DFT results

| crystal | symmetry | theory | result |
|---|---|---|---|
| Sr2LaO3 | I4/mmm | r2SCAN meta-GGA | ΔEf -3.0 eV/atom |
| orthorhombic VCuSi | Pmma, #51 | r2SCAN meta-GGA | net magnetization 0.0 μB/atom |
| Ba5CuC2O2 | P2/m | r2SCAN meta-GGA | ΔEf -0.7 eV/atom |
| NbNSe | R-3m | r²SCAN+rVV10 | calculated electronic band gap 0.1 eV |